Calculated properties

HSE06+SOC predicts that conduction electrons in AgInHfS4 (space group Imma, no. 74) has a thermoelectric power at 600 K and a carrier density of 1e+18 cm⁻³ of -462 μV/K, a thermoelectric power at 600 K and a carrier density of 1e+19 cm⁻³ of -269 μV/K, a thermoelectric power at 600 K and a carrier density of 1e+20 cm⁻³ of -111 μV/K and a thermoelectric power at 600 K and a carrier density of 1e+21 cm⁻³ of -68 μV/K.
r2SCAN+SOC gives electrons in RbZn4P3 (space group P4/mmm) (remark: The undoped crystal's own electrons and holes change the coefficient by 10 μV/K or more up to 10¹⁸ per cm³ at 600 K and up to 10¹⁹ at 900 K, and the second set's often at heavier doping and lower temperature too. Those values hang on the gap, and on giving electrons and holes the same relaxation time. r2SCAN usually makes a gap too narrow. HSE06 gives these bands a gap of 0.96 eV) a thermoelectric power at 900 K and a carrier density of 1e+18 cm⁻³ of -145 μV/K, a thermoelectric power at 900 K and a carrier density of 1e+19 cm⁻³ of -221 μV/K and a thermoelectric power at 900 K and a carrier density of 1e+20 cm⁻³ of -123 μV/K.
r2SCAN+SOC gives mobile holes (h⁺) in Ba2DyBiO6 (space group Fm-3m, no. 225) a thermoelectric power at 300 K and a carrier density of 1e+18 cm⁻³ of 748 μV/K, a thermoelectric power at 300 K and a carrier density of 1e+19 cm⁻³ of 550 μV/K, a thermoelectric power at 300 K and a carrier density of 1e+20 cm⁻³ of 353 μV/K and a thermoelectric power at 300 K and a carrier density of 1e+21 cm⁻³ of 164 μV/K.
r2SCAN gives BaAl4O7 (space group C2/c, no. 15) (at 600 K) a third-order anharmonic force in classically sampled thermal configurations as a percent of the harmonic force of 20, a percent of heat-carrying phonon scattering due to four-phonon processes of 13 and a tunnelling contribution as a percentage of thermal conductivity of 22.
r2SCAN gives LiLuW2O8 (space group P2/c, no. 13) (at 300 K) a lattice thermal conductivity of 2.4 W/m·K, a lattice thermal conductivity without isotope scattering of 2.4 W/m·K, a lattice thermal conductivity including grain-boundary scattering (100 nm grains) of 2.0 W/m·K, a lattice thermal diffusivity of 0.94 mm²/s, a constant-volume volumetric heat capacity ρc_v of 2.58 MJ/(m³ K) and a heat-capacity-weighted anharmonic linewidth (% of frequency) of 3.1.
r2SCAN predicts that Ca10V6O25 (space group P-6) (remark: signs depend on the cell's orientation) has a second harmonic generation (SHG) coefficient d11 of -1.35 pm/V and a second harmonic generation (SHG) coefficient d22 of 0.75 pm/V.
r2SCAN+SOC gives conduction electrons in Ca2(CN2)F2 (space group P-3m1, no. 164) a thermoelectric power at 900 K and a carrier density of 1e+18 cm⁻³ of -598 μV/K, a thermoelectric power at 900 K and a carrier density of 1e+19 cm⁻³ of -400 μV/K, a thermoelectric power at 900 K and a carrier density of 1e+20 cm⁻³ of -211 μV/K and a thermoelectric power at 900 K and a carrier density of 1e+21 cm⁻³ of -57 μV/K.
r2SCAN predicts that Sc3TlB (space group Pm-3m, no. 221) has a Tc using a Morel–Anderson pseudopotential μ* of 0.10 of 4.5 K and a Tc using a Morel–Anderson pseudopotential μ* of 0.16 of 1.9 K.
r2SCAN predicts that Ga4SiO8 (space group C2/m, no. 12) has a maximum phonon wavenumber of 947 cm^-1, a maximum ωLO(Γ) of 947 cm^-1, a mean phonon frequency of 428 cm^-1, an equivalent Debye temperature for the first phonon frequency moment of 822 K, a largest gap in the vibrational density of states (VDOS) of 10 cm^-1 and a zero-point vibrational energy (ZPVE) of 79.7 meV per atom.
r2SCAN+rVV10 gives FePd2O6 (space group P-31m, no. 162) a vib. free energy (50 K) of 73 meV per atom, a vib. free energy (100 K) of 72 meV per atom, a vib. free energy (200 K) of 65 meV per atom, a vib. free energy (298 K) of 51 meV per atom, a vib. free energy (600 K) of -24 meV per atom and a vib. free energy (1000 K) of -180 meV per atom.
r2SCAN+rVV10 and r2SCAN gives zinc-blende magnesium selenide a frequency ω of the strongest infrared-active mode of 277 cm^-1, an absolute infrared intensity of the most intense band of 561 km/mol, a sum of IR intensities of 561 km/mol and a frequency of the highest polar LO mode of 345 cm^-1.
r2SCAN predicts that Cu2CdSiSe4 (space group Pmn21) has a powder d_eff of 14.1 pm/V, a maximum SHG coefficient d for parallel pump and harmonic polarizations of 31.9 pm/V and a Miller δ of 0.039 pm/V.
r2SCAN+rVV10 gives Cu(O2)F (space group C2221) (at 300 K) a frequency at which the normalised accumulated lattice thermal conductivity for 100 nm crystallites reaches 50% of 94 cm^-1 and a frequency at which the normalised accumulated lattice thermal conductivity for 100 nm crystallites reaches 90% of 216 cm^-1.
HSE06+SOC gives electrons in Cd2Si2As3P (space group C2) a thermoelectric power at 600 K and a carrier density of 1e+18 cm⁻³ of -455 μV/K, a thermoelectric power at 600 K and a carrier density of 1e+19 cm⁻³ of -276 μV/K, a thermoelectric power at 600 K and a carrier density of 1e+20 cm⁻³ of -158 μV/K and a thermoelectric power at 600 K and a carrier density of 1e+21 cm⁻³ of -82 μV/K.
HSE06+SOC predicts that conduction electrons in AgHg2AlTe4 (space group I-42m, no. 121) has a highest power factor normalised by the relaxation time at 300 K of 1.9 ×10¹⁰ W/(m K² s), a highest power factor normalised by the relaxation time at 600 K of 7.0 ×10¹⁰ W/(m K² s) and a highest power factor normalised by the relaxation time at 900 K of 15 ×10¹⁰ W/(m K² s).
r2SCAN predicts that LiAlAs2O7 (space group C2, no. 5) has an average on-site harmonic force constant for lithium of 51 N/m, an average on-site harmonic force constant for aluminum of 289 N/m, an average on-site harmonic force constant for arsenic of 801 N/m and an average on-site harmonic force constant for oxygen of 308 N/m.